vdW-DF predicts that a Ge_W center in D019 Ir3W (1 in 6) (remark: doubtful: it includes the strain energy of another functional's geometry) has a substitutional energy of 1.3 eV.
r²SCAN predicts that the (100) surface of TiB [Cmcm] (9.8 Å film) has a calculated band gap of 0.0 eV. Measurements on bulk TiB (Pnma) find a band gap of 0 eV (a metal, no gap).
r²SCAN gives the (11-20) surface plane of Ni2TiZrGe2 [R3m] (4.0 Å film) a surface energy γ of 2.1 J m⁻².
PBEsol predicts that the (100) surface plane of ZnAu2Ca2 [P4/mbm] (7.3 Å film) has a work function Φ of 2.8 eV.
r2SCAN0 predicts that an In_Zr center in ZrGe2N4 [Cc] (16.7% In) has a calculated largest energy gap near the Fermi level of 2.826 eV, a calculated highest occupied to lowest unoccupied eigenvalue gap of 2.826 eV, a net magnetic moment of the simulation cell (spin only) of 1 μ_B and a max. atomic spin moment ms of 0.640 μ_B.
HSE12 gives the (110) surface plane of AuCs5Br4 [I4/mmm] (14.4 Å film) a CBM depth below vacuum of 1.3 eV.
r²SCAN predicts that a Pb_Rh center in RhBO3 [R-3c] (1 in 8) has a calculated largest energy gap near the Fermi level of 0.631 eV and a calculated highest occupied to lowest unoccupied eigenvalue gap of 0.000 eV.
r²SCAN predicts that a neutral F interstitial in CsZnAs [P63/mmc] (24-atom cell) has a largest displacement magnitude among host-lattice atoms of 0.241 angstrom.
r2SCAN+D3(BJ) gives the (010) surface plane of PdK2F3Br [Amm2] (14.8 Å film) a surface energy γ of 0.5 J m⁻².
HSE06 predicts that a V_Li^{0} center in CrLiS2 [C2/m] (32-atom cell) has a calculated highest occupied to lowest unoccupied eigenvalue gap of 0.000 eV.
r2SCAN+D4 predicts that the (100) surface plane of MgNaSb [P4/nmm] (11.5 Å film) (remark: doubtful: it includes the strain energy of another functional's geometry) has a surface energy γ of 0.6 J m⁻².
r²SCAN predicts that the (001) surface plane of Mo11V [Immm] (6.6 Å film) has a work function Φ of 4.8 eV.